DFT results

r²SCAN predicts that niobium arsenide (I41md) (species: O2) has an energy given off on taking up O2 of 7.03 eV per molecule and a mass that the first step takes up as O2 of 11.5 %.
DD-r2SCANH with spin-orbit coupling predicts that InAlN2 (P3m1) has a calculated band gap of 2.5 eV. Measurements on Al0.5In0.5N (alloy, wurtzite, P63mc) find an optical gap of 2.56 eV (film, sputtered on sapphire, degenerate n-type 10^20-10^21 cm-3, Burstein-Moss shifted).